Formula & Space group & Case & Method & Result & lab value \\
\hline
InGa2As3 & I-4m2 & +0.8% biaxial strain in the (001) plane & RPBE & energy relative to the unstrained structure 0.867 meV atom⁻¹; average in-plane stress (tensile positive) 0.643 GPa & - \\
LiCl & P63mc & - & PET-OMAD-S+D3(BJ) (machine-learned potential) & ΔEf -1.93 eV per atom & LiCl (cubic, Fm-3m): formation enthalpy = -408 kJ/mol \\